Computed values

Formula & Symmetry & Method & Remark & Result \\
\hline
ordered Al$_{1.5}$Ga$_{0.5}$SiO$_{5}$ & Pnn2 & SevenNet-l3i5 (machine-learned potential) & - & volume 11.3 Å3/atom \\
SrZnSb & C2/m & PBEsol & doubtful & average high-frequency dielectric constant 15.91; long-wavelength refractive index n$_{∞}$ averaged over polarisation directions 3.989 \\
MoPt$_{2}$Cu & P4/mmm & PBEsol & - & direction-averaged resistivity scaling figure of merit (ρ$_{0λ}$) 8.998 10⁻¹⁶ Ω m²; basal-plane ρλ 8.434 10⁻¹⁶ Ω m²; ρ × λ parallel to the c axis 10.39 10⁻¹⁶ Ω m²; Voigt-Reuss-Hill Poisson ratio ν$_{VRH}$ 0.293; longitudinal acoustic velocity (polycrystalline average) 5.078 km s⁻¹; polycrystalline shear wave velocity 2.747 km s⁻¹ \\
ordered In$_{0.25}$Ga$_{0.25}$Al$_{0.5}$P & I$\bar{4}$ & r2SCAN-L & - & volume 21.5 Å3/atom \\